Calculated properties

Calculations on the initial uptake of tricarbonyl(1,3-cyclohexadiene)ruthenium after the inhibitor bis(dimethylamino)dimethylsilane (100 Pa; a full layer wherever it stays) on bare Ru(0001) versus methylated amorphous SiO2 (SiOCH model) with 2.8 Si-CH3 per nm² and 1.4 OH per nm² (precursor at 10 Pa) with transition-state theory on r2SCAN+rVV10 (no better than guessing on published processes) (remark: this method missed its lab check on sticking probabilities; first steps on ideal surfaces, not a film's selectivity; one patch of a glass that a learned potential made; the slab may have a lower form; this approach missed its lab check on selectivity; uptake on Ru(0001) is rough; uptake on SiOCH may be too high) yield a log10 of the uptake selectivity for Ru(0001) over SiOCH (ratio of rates) at 150 °C of 9.6, a log10 of the uptake selectivity for Ru(0001) over SiOCH (ratio of rates) at 250 °C of 7.6 and a log10 of the uptake selectivity for Ru(0001) over SiOCH (ratio of rates) at 350 °C of 6.3.